Computed values

compound; functional; remark; result
Ge adatom on Ag(100); PBEsol; the same calculation in r2SCAN+rVV10 missed its lab check on barriers; "adatom migration barrier for hopping in the most favourable direction 0.788 eV; energy barrier for the exchange mechanism with a surface atom 0.599 eV"
isolated titanium adatom on the (0001) surface of ruthenium subjected to 1.5% tensile biaxial strain; PBEsol; not checked against measurements; adatom migration barrier for hopping in the most favourable direction 0.380 eV
single Ti adatom on θ-TaN(0001) where NH fills every position of the next N; rev-vdW-DF2; "the same calculation in r2SCAN+rVV10 missed its lab check on barriers; it has partly or wholly broken a bond of the surface; an idealized termination"; adatom migration barrier for hopping in the most favourable direction 1.641 eV
Ge adatom on bare GaN(101̄0); HSE06//r2SCAN+rVV10; "the same calculation in r2SCAN+rVV10 missed its lab check on barriers; the adatom is metastable, as it's lower once it enters or rearranges the surface; assumes that the spin changes freely along the path"; "adatom migration barrier for hopping in the most favourable direction 0.595 eV; surface migration energy by the hopping mechanism, second easiest direction 1.802 eV"
individual Pt adatom on the (2×1) reconstruction of Si(100) with all dimer atoms singly H-terminated; PBEsol; "the same calculation in r2SCAN+rVV10 missed its lab check on barriers; the adatom is metastable, as it's lower once it enters or rearranges the surface; it may sink or react before it hops"; "adatom migration barrier for hopping in the most favourable direction 0.877 eV; surface migration energy by the hopping mechanism, second easiest direction 0.877 eV"
isolated Ru adatom on Pt(111) under 1.5% biaxial compressive strain; r2SCAN+rVV10; not checked against measurements; adatom migration barrier for hopping in the most favourable direction 0.201 eV
single Al adatom on bare rutile TiO2(110); PBEsol; "the same calculation in r2SCAN+rVV10 missed its lab check on barriers; the adatom is metastable, as it's lower once it enters or rearranges the surface; depends on the slab's thickness"; "adatom migration barrier for hopping in the most favourable direction 0.697 eV; surface migration energy by the hopping mechanism, second easiest direction 1.979 eV"
a single Rh adatom on Re(0001); RPBE; the same calculation in r2SCAN+rVV10 missed its lab check on barriers; adatom migration barrier for hopping in the most favourable direction 0.529 eV
isolated Mo adatom on Ir(111) covered with 0.25 ML of C; r2SCAN+rVV10; "not checked against measurements; the search for paths was incomplete; a lower route may have been missed; the added element's arrangement is assumed"; adatom migration barrier for hopping in the most favourable direction 1.644 eV
P monomer on monolayer MoTe₂; HSE06//r2SCAN+rVV10; the same calculation in r2SCAN+rVV10 missed its lab check on barriers; adatom migration barrier for hopping in the most favourable direction 0.267 eV
a single Ag adatom on Ni(100); RPBE; the same calculation in r2SCAN+rVV10 missed its lab check on barriers; adatom migration barrier for hopping in the most favourable direction 0.317 eV
Pb monomer on monolayer WS₂; PBEsol; the same calculation in r2SCAN+rVV10 missed its lab check on barriers; adatom migration barrier for hopping in the most favourable direction 0.200 eV
Ga adatom on single-layer 1T-HfS₂; rev-vdW-DF2; the same calculation in r2SCAN+rVV10 missed its lab check on barriers; adatom migration barrier for hopping in the most favourable direction 0.114 eV
a single Pt adatom on monolayer WSe2 under 3% of biaxial tension; r2SCAN+rVV10; this method missed its lab check on barriers; adatom migration barrier for hopping in the most favourable direction 0.780 eV
Ta adatom on single-layer 1T-ZrS₂; HSE06//r2SCAN+rVV10; "the same calculation in r2SCAN+rVV10 missed its lab check on barriers; the program warned about an electronic state; may depend on the cell and k-mesh"; adatom migration barrier for hopping in the most favourable direction 1.272 eV
a single Ag adatom on Mo(211); PBEsol; the same calculation in r2SCAN+rVV10 missed its lab check on barriers; "adatom migration barrier for hopping in the most favourable direction 0.211 eV; surface migration energy by the hopping mechanism, second easiest direction 0.895 eV"
Ni adatom on bare InP(110); PBEsol; "the same calculation in r2SCAN+rVV10 missed its lab check on barriers; the adatom is metastable, as it's lower once it enters or rearranges the surface; it lies within the top layers, so is no ordinary adatom"; "adatom migration barrier for hopping in the most favourable direction 0.560 eV; surface migration energy by the hopping mechanism, second easiest direction 1.653 eV"
V adatom on Hf(0001); RPBE; "the same calculation in r2SCAN+rVV10 missed its lab check on barriers; the slab's magnetism may be an artefact"; adatom migration barrier for hopping in the most favourable direction 0.034 eV
single W adatom on 2 ML pseudomorphic Cu/W(110); PBEsol; "not checked against measurements; the adatom is metastable, as it's lower once it enters or rearranges the surface; the adatom is partly embedded, or the surface buckles under it; probably depends on the cell's size; functionals disagree on its spin; the added element's arrangement is assumed"; adatom migration barrier for hopping in the most favourable direction 0.490 eV
a single Ag adatom on Os(0001); RPBE; the same calculation in r2SCAN+rVV10 missed its lab check on barriers; adatom migration barrier for hopping in the most favourable direction 0.071 eV
Zn adatom on Ti(0001); RPBE; the same calculation in r2SCAN+rVV10 missed its lab check on barriers; adatom migration barrier for hopping in the most favourable direction 0.098 eV
F adatom on single-layer 1T-PtS₂; PBEsol; the same calculation in r2SCAN+rVV10 missed its lab check on barriers; adatom migration barrier for hopping in the most favourable direction 0.539 eV
single tantalum atom supported on bare α-Al₂O₃(0001); HSE06//r2SCAN+rVV10; "the same calculation in r2SCAN+rVV10 missed its lab check on barriers; assumes that the spin changes freely along the path"; adatom migration barrier for hopping in the most favourable direction 1.311 eV
Re adatom on Cu(100); RPBE; "the same calculation in r2SCAN+rVV10 missed its lab check on barriers; functionals disagree on its spin"; "adatom migration barrier for hopping in the most favourable direction 0.693 eV; energy barrier for the exchange mechanism with a surface atom 0.473 eV"